PET-MAD-S 1.6 (machine-learned potential) run on Ta3W2Mo in Cmmm finished: minimum optical phonon frequency ω_min at the Γ point (imaginary modes negative) = 95.23 cm^-1
PET-MAD-S 1.6 (machine-learned potential) run on Hf₂CTe in P6₃/mmc, #194 finished: minimum optical phonon frequency ω_min at the Γ point (imaginary modes negative) = 62.00 cm^-1
DFT-PBEsol run on TiRhCoZn in F-43m finished: minimum optical phonon frequency ω_min at the Γ point (imaginary modes negative) = 216.4 cm^-1
DFT-PBEsol run on Co₂Ru₂GeSi in P4mm, #99 finished: minimum optical phonon frequency ω_min at the Γ point (imaginary modes negative) = 123.9 cm^-1
DFT (r2SCAN) run on SrRuSe₃ in Pnma, #62 finished: minimum optical phonon frequency ω_min at the Γ point (imaginary modes negative) = -108.9 cm^-1
DFT-PBEsol run on Pb2MgHgS4 in Pmm2 finished: minimum optical phonon frequency ω_min at the Γ point (imaginary modes negative) = -87.86 cm^-1
PET-OMat-S (machine-learned potential) run on MnWCr₁₀ in P1̄, #2 finished: minimum optical phonon frequency ω_min at the Γ point (imaginary modes negative) = 145.6 cm^-1
DFT-PBEsol run on Ag2CdSiSe4 in I-42m finished: minimum optical phonon frequency ω_min at the Γ point (imaginary modes negative) = 26.75 cm^-1
PET-OMat-S (machine-learned potential) run on Li5Ir6Al in Immm finished: minimum optical phonon frequency ω_min at the Γ point (imaginary modes negative) = -60.92 cm^-1
BEEF-vdW run on Hg₂BeTe₃ in P3̄m1, #164 finished: minimum optical phonon frequency ω_min at the Γ point (imaginary modes negative) = -93.28 cm^-1
DFT-PBEsol run on Sc₂CoAs in Amm2, #38 finished: minimum optical phonon frequency ω_min at the Γ point (imaginary modes negative) = 111.7 cm^-1
BEEF-vdW run on ordered Mg₀.₂₅Cd₀.₇₅Po in P4̄3m, #215 finished: minimum optical phonon frequency ω_min at the Γ point (imaginary modes negative) = 25.85 cm^-1
MACE-MPA-0 (machine-learned potential) run on Hf₂Ta₂C₃ in C2/m, #12 finished: minimum optical phonon frequency ω_min at the Γ point (imaginary modes negative) = 116.2 cm^-1
hybrid DFT (HSE06) run on TaFe₂Al in P4/mmm, #123 finished: minimum optical phonon frequency ω_min at the Γ point (imaginary modes negative) = 179.6 cm^-1
DFT-PBEsol run on TiSi₃C₄ in Amm2, #38 finished: minimum optical phonon frequency ω_min at the Γ point (imaginary modes negative) = 184.6 cm^-1
SevenNet-0 (machine-learned potential) run on Lu₂RhCuGe₄ in Amm2, #38 finished: minimum optical phonon frequency ω_min at the Γ point (imaginary modes negative) = -55.92 cm^-1
MACE-MPA-0 (machine-learned potential) run on TiW2CrCo8 in P3m1 finished: minimum optical phonon frequency ω_min at the Γ point (imaginary modes negative) = 55.90 cm^-1
MACE-MPA-0 (machine-learned potential) run on Na₃TaS₄ in I4̄2m, #121 finished: minimum optical phonon frequency ω_min at the Γ point (imaginary modes negative) = 62.00 cm^-1
SevenNet-0 (machine-learned potential) run on SiGe₃N₄O₂ in P1, #1 finished: minimum optical phonon frequency ω_min at the Γ point (imaginary modes negative) = 135.8 cm^-1
MACE-MPA-0 (machine-learned potential) run on Zr3NbCN3 in P4/mmm finished: minimum optical phonon frequency ω_min at the Γ point (imaginary modes negative) = 121.6 cm^-1
PET-OMat-S (machine-learned potential) run on Fe₁₂NiPd₃ in Pm3̄m, #221 finished: minimum optical phonon frequency ω_min at the Γ point (imaginary modes negative) = 77.11 cm^-1
SevenNet-l3i5 (machine-learned potential) run on CsMg2Be2As3 in Pmmm finished: minimum optical phonon frequency ω_min at the Γ point (imaginary modes negative) = -195.2 cm^-1
N12 run on Cs2TiI6 in Fm-3m finished: minimum optical phonon frequency ω_min at the Γ point (imaginary modes negative) = 22.27 cm^-1, optical anisotropy Δn (n_e − n_o) = 0.000
DFT-PBEsol run on TaMoNiAl in F4̄3m, #216 finished: minimum optical phonon frequency ω_min at the Γ point (imaginary modes negative) = 163.2 cm^-1